C15H11BrO in P-1, #2 was studied in r2SCAN+rVV10, where its O-site Vzz equals -17.4 ×10²¹ V/m², its (Vxx − Vyy)/Vzz at the O site equals 0.16, its abs(CQ) for O equals 10.8 MHz, its highest NQR transition frequency for O equals 3.21 MHz, its Br-site Vzz equals 73.2 ×10²¹ V/m² and its (Vxx − Vyy)/Vzz at the Br site equals 0.12. Sr2MnRhO6 in I4/m, #87 was studied in r2SCAN+U, where its Sr-site Vzz equals -3.61 ×10²¹ V/m², its (Vxx − Vyy)/Vzz at the Sr site equals 0.00, its abs(CQ) for Sr equals 26.6 MHz, its highest NQR transition frequency for Sr equals 4.43 MHz, its Mn-site Vzz equals 0.65 ×10²¹ V/m² and its (Vxx − Vyy)/Vzz at the Mn site equals 0.00. Sr2Ag4Sb3As in P-4m2, #115 was studied in r2SCAN+rVV10, where its Sr-site Vzz equals 1.83 ×10²¹ V/m², its (Vxx − Vyy)/Vzz at the Sr site equals 0.11, its abs(CQ) for Sr equals 13.5 MHz, its highest NQR transition frequency for Sr equals 2.25 MHz, its As-site Vzz equals -17.2 ×10²¹ V/m² and its (Vxx − Vyy)/Vzz at the As site equals 0.00. TaNbW2 in P4/mmm was studied in r2SCAN, where its Nb-site Vzz equals -0.20 ×10²¹ V/m², its (Vxx − Vyy)/Vzz at the Nb site equals 0.00, its abs(CQ) for Nb equals 1.55 MHz and its highest NQR transition frequency for Nb equals 0.258 MHz. CaNiGe2Si in I4mm, #107 was studied in r2SCAN, where its Si-site Vzz equals -3.70 ×10²¹ V/m² and its (Vxx − Vyy)/Vzz at the Si site equals 0.00. La2YSnO in P4/mmm, #123 was studied in r2SCAN, where its La-site Vzz equals -6.76 ×10²¹ V/m², its (Vxx − Vyy)/Vzz at the La site equals 0.05, its abs(CQ) for La equals 33.7 MHz, its highest NQR transition frequency for La equals 7.21 MHz, its Y-site Vzz equals -11.2 ×10²¹ V/m² and its (Vxx − Vyy)/Vzz at the Y site equals 0.00. NiPd2Au in R-3m, #166 was studied in r2SCAN, where its Ni-site Vzz equals -1.13 ×10²¹ V/m², its (Vxx − Vyy)/Vzz at the Ni site equals 0.00, its abs(CQ) for Ni equals 4.42 MHz, its highest NQR transition frequency for Ni equals 2.21 MHz, its Pd-site Vzz equals 5.05 ×10²¹ V/m² and its (Vxx − Vyy)/Vzz at the Pd site equals 0.00. Within r2SCAN+U, Cs2VH4F10 in P21/c, #14 is found to have a Cs-site Vzz of 2.88 ×10²¹ V/m², a (Vxx − Vyy)/Vzz at the Cs site of 0.64, an abs(CQ) for Cs of 0.239 MHz, a highest NQR transition frequency for Cs of 0.049 MHz, a V-site Vzz of 7.32 ×10²¹ V/m² and a (Vxx − Vyy)/Vzz at the V site of 0.13. WCoIr2 in Amm2, #38 was studied in r2SCAN, where its Co-site Vzz equals -2.27 ×10²¹ V/m², its (Vxx − Vyy)/Vzz at the Co site equals 0.46, its abs(CQ) for Co equals 23.1 MHz and its highest NQR transition frequency for Co equals 4.84 MHz. Within r2SCAN+U, NaCu4(AsO4)3 in C2/c is found to have a Na-site Vzz of -0.70 ×10²¹ V/m², a (Vxx − Vyy)/Vzz at the Na site of 0.81, an abs(CQ) for Na of 1.76 MHz and a highest NQR transition frequency for Na of 0.970 MHz. NbV5(PO4)6 in P1 was studied in r2SCAN+U, where its Nb-site Vzz equals -1.70 ×10²¹ V/m², its (Vxx − Vyy)/Vzz at the Nb site equals 0.60, its abs(CQ) for Nb equals 13.1 MHz and its highest NQR transition frequency for Nb equals 2.13 MHz. Ba4FeIr2O10 in Cmc21, #36 was studied in r2SCAN+U, where its Fe-site Vzz equals -4.24 ×10²¹ V/m² and its (Vxx − Vyy)/Vzz at the Fe site equals 0.01. CsGaGeO4 in P63, #173 was studied in r2SCAN, where its Cs-site Vzz equals -3.76 ×10²¹ V/m², its (Vxx − Vyy)/Vzz at the Cs site equals 0.00, its abs(CQ) for Cs equals 0.312 MHz, its highest NQR transition frequency for Cs equals 0.067 MHz, its Ga-site Vzz equals 1.63 ×10²¹ V/m² and its (Vxx − Vyy)/Vzz at the Ga site equals 0.00. Sc6Ir5Ga in Immm was studied in r2SCAN, where its Ga-site Vzz equals -1.18 ×10²¹ V/m², its (Vxx − Vyy)/Vzz at the Ga site equals 0.05, its abs(CQ) for Ga equals 4.87 MHz and its highest NQR transition frequency for Ga equals 2.44 MHz. Within r2SCAN, SrIrPdAl2 in P4/nmm, #129 is found to have a Sr-site Vzz of 2.17 ×10²¹ V/m², a (Vxx − Vyy)/Vzz at the Sr site of 0.00, an abs(CQ) for Sr of 16.0 MHz, a highest NQR transition frequency for Sr of 2.67 MHz, a Pd-site Vzz of 8.39 ×10²¹ V/m² and a (Vxx − Vyy)/Vzz at the Pd site of 0.00. Within r2SCAN, Cs2MgMnH6 in P-3m1, #164 is found to have a Cs-site Vzz of 7.44 ×10²¹ V/m², a (Vxx − Vyy)/Vzz at the Cs site of 0.20, an abs(CQ) for Cs of 0.617 MHz, a highest NQR transition frequency for Cs of 0.132 MHz, a Mg-site Vzz of -4.27 ×10²¹ V/m² and a (Vxx − Vyy)/Vzz at the Mg site of 0.04. FeGa2SnO6 in P1 was studied in r2SCAN+U, where its Fe-site Vzz equals 18.1 ×10²¹ V/m², its (Vxx − Vyy)/Vzz at the Fe site equals 0.06, its Sn-site Vzz equals 4.31 ×10²¹ V/m² and its (Vxx − Vyy)/Vzz at the Sn site equals 0.22. Ni3RhSi4 in Pm, #6 was studied in r2SCAN, where its Rh-site Vzz equals -3.98 ×10²¹ V/m² and its (Vxx − Vyy)/Vzz at the Rh site equals 0.65. SrCaNi2 in Amm2 was studied in r2SCAN, where its Sr-site Vzz equals 3.89 ×10²¹ V/m², its (Vxx − Vyy)/Vzz at the Sr site equals 0.89, its abs(CQ) for Sr equals 28.7 MHz, its highest NQR transition frequency for Sr equals 4.47 MHz, its Ca-site Vzz equals -2.25 ×10²¹ V/m² and its (Vxx − Vyy)/Vzz at the Ca site equals 0.03. Within r2SCAN, Nb4GaGeC2 in P-6m2, #187 is found to have a Ga-site Vzz of -13.4 ×10²¹ V/m², a (Vxx − Vyy)/Vzz at the Ga site of 0.00, an abs(CQ) for Ga of 55.3 MHz, a highest NQR transition frequency for Ga of 27.6 MHz, a Ge-site Vzz of -14.4 ×10²¹ V/m² and a (Vxx − Vyy)/Vzz at the Ge site of 0.00. Pd4CuGaP in P4/mmm, #123 was studied in r2SCAN, where its Cu-site Vzz equals -1.03 ×10²¹ V/m², its (Vxx − Vyy)/Vzz at the Cu site equals 0.00, its abs(CQ) for Cu equals 5.50 MHz, its highest NQR transition frequency for Cu equals 2.75 MHz, its Ga-site Vzz equals -2.38 ×10²¹ V/m² and its (Vxx − Vyy)/Vzz at the Ga site equals 0.00. Within r2SCAN, Mn4BiSb3 in Pmm2, #25 is found to have a Bi-site Vzz of 10.8 ×10²¹ V/m², a (Vxx − Vyy)/Vzz at the Bi site of 0.07, an abs(CQ) for Bi of 111 MHz and a highest NQR transition frequency for Bi of 18.4 MHz. LiY3SiS7 in P63, #173 was studied in r2SCAN, where its Li-site Vzz equals 0.00 ×10²¹ V/m², its Y-site Vzz equals -6.02 ×10²¹ V/m², its (Vxx − Vyy)/Vzz at the Y site equals 0.56, its Si-site Vzz equals -0.78 ×10²¹ V/m² and its (Vxx − Vyy)/Vzz at the Si site equals 0.00. VCoNi6 in Amm2 was studied in r2SCAN, where its V-site Vzz equals -1.46 ×10²¹ V/m², its (Vxx − Vyy)/Vzz at the V site equals 0.35, its abs(CQ) for V equals 1.83 MHz, its highest NQR transition frequency for V equals 0.387 MHz, its Co-site Vzz equals 0.75 ×10²¹ V/m² and its (Vxx − Vyy)/Vzz at the Co site equals 0.58. SrCa8Sb6 in R-3, #148 was studied in r2SCAN+rVV10, where its Sr-site Vzz equals 1.16 ×10²¹ V/m², its (Vxx − Vyy)/Vzz at the Sr site equals 0.00, its abs(CQ) for Sr equals 8.55 MHz, its highest NQR transition frequency for Sr equals 1.42 MHz, its Sb-site Vzz equals -2.66 ×10²¹ V/m² and its (Vxx − Vyy)/Vzz at the Sb site equals 0.85. Within r2SCAN, Sr2InSn6 in Immm, #71 is found to have a Sr-site Vzz of 0.84 ×10²¹ V/m², a (Vxx − Vyy)/Vzz at the Sr site of 0.46, an abs(CQ) for Sr of 6.19 MHz, a highest NQR transition frequency for Sr of 1.01 MHz, an In-site Vzz of 22.0 ×10²¹ V/m² and a (Vxx − Vyy)/Vzz at the In site of 0.27. NaTlSnF6 in P312, #149 was studied in r2SCAN, where its Na-site Vzz equals 0.57 ×10²¹ V/m², its (Vxx − Vyy)/Vzz at the Na site equals 0.00, its abs(CQ) for Na equals 1.43 MHz, its highest NQR transition frequency for Na equals 0.715 MHz, its Tl-site Vzz equals -2.77 ×10²¹ V/m² and its (Vxx − Vyy)/Vzz at the Tl site equals 0.00. Within r2SCAN, LaPd4CuSb2 in R-3m, #166 is found to have a La-site Vzz of -1.63 ×10²¹ V/m², a (Vxx − Vyy)/Vzz at the La site of 0.00, an abs(CQ) for La of 8.10 MHz, a highest NQR transition frequency for La of 1.74 MHz, a Cu-site Vzz of 0.12 ×10²¹ V/m² and a (Vxx − Vyy)/Vzz at the Cu site of 0.00. Within r2SCAN, CaTiF6 in C2/m is found to have a Ca-site Vzz of 0.029 ×10²¹ V/m², a (Vxx − Vyy)/Vzz at the Ca site of 0.97, an abs(CQ) for Ca of 0.029 MHz, a highest NQR transition frequency for Ca of 0.006 MHz, a Ti-site Vzz of -0.022 ×10²¹ V/m² and a (Vxx − Vyy)/Vzz at the Ti site of 0.59. Within r2SCAN, Y6Ge3SeS2 in C2/m is found to have a Se-site Vzz of -3.62 ×10²¹ V/m², a (Vxx − Vyy)/Vzz at the Se site of 0.32, a S-site Vzz of -1.61 ×10²¹ V/m², a (Vxx − Vyy)/Vzz at the S site of 0.17, an abs(CQ) for S of 2.71 MHz and a highest NQR transition frequency for S of 1.36 MHz. Within r2SCAN, MgFe4Rh5 in P4/mmm, #123 is found to have a Mg-site Vzz of -0.03 ×10²¹ V/m². Ti2Co2Pd in P4/mbm was studied in r2SCAN, where its Ti-site Vzz equals 2.75 ×10²¹ V/m², its (Vxx − Vyy)/Vzz at the Ti site equals 0.16, its abs(CQ) for Ti equals 16.4 MHz, its highest NQR transition frequency for Ti equals 3.51 MHz, its Co-site Vzz equals 1.82 ×10²¹ V/m² and its (Vxx − Vyy)/Vzz at the Co site equals 0.27.